Simulation summary

- bare Si(100), with buckled dimers (p(2×2)), one impact of a neutral 5 eV F atom, incident along the normal, on a line that passes 1.79 Å from Si at the top and 0.84 Å from Si 1.4 Å below the top, slab at 0 K, at the moment of the greatest force on the projectile: r²SCAN molecular dynamics (remark: one trajectory, not a mean) force on the projectile 12.6 eV/Å, distance from the projectile to the nearest Si atom 1.45 Å, depth of the projectile (below the host's highest atom, negative above it) -0.13 Å
- bare Pt(111), one impact of a neutral 6.8 eV Xe atom, incident at 45° from the normal, on a line that passes 1.34 Å from Pt at the top and 1.03 Å from Pt at the top, slab at 0 K, at the moment of the greatest force on the projectile: r²SCAN molecular dynamics (remark: one trajectory, not a mean) force on the projectile 9.2 eV/Å, distance from the projectile to the nearest Pt atom 2.24 Å, depth of the projectile (below the host's highest atom, negative above it) -1.75 Å, kinetic energy of the projectile 2.96 eV
- clean m-HfO$_{2}$($\bar{1}$11), one impact of a neutral 15 eV Ar atom, incident along the normal, aimed at a point 0.1 Å from the highest Hf atom, on a line that passes 1.69 Å from O at the top and 0.10 Å from Hf 0.9 Å below the top, slab at 0 K, at the moment of the greatest force on the projectile: r²SCAN molecular dynamics (remark: one trajectory, not a mean) force on the projectile 44.5 eV/Å, distance from the projectile to the nearest Hf atom 1.71 Å, depth of the projectile (below the host's highest atom, negative above it) -0.75 Å, kinetic energy of the projectile 0.34 eV
- (0001) graphite surface, one impact of a neutral 5 eV Ar atom, target at 0 K, bombarded at 60° to the normal, line of incidence 1.74 and 1.03 Å from two C atoms in the top surface plane, when the incident particle experiences the largest force: r²SCAN molecular dynamics (remark: one trajectory, not a mean) force on the projectile 3.3 eV/Å, distance from the projectile to the nearest C atom 2.45 Å, depth of the projectile (below the host's highest atom, negative above it) -2.30 Å
- pristine W(100), one impact of a neutral 15 eV He atom, incident along the normal, on a line that passes 0.90 Å from W at the top and 1.31 Å from W 1.5 Å below the top, slab at 0 K, at the moment of the greatest force on the projectile: r²SCAN molecular dynamics (remark: one trajectory, not a mean) force on the projectile 35.1 eV/Å, distance from the projectile to the nearest W atom 1.22 Å, depth of the projectile (below the host's highest atom, negative above it) -0.70 Å, kinetic energy of the projectile 6.06 eV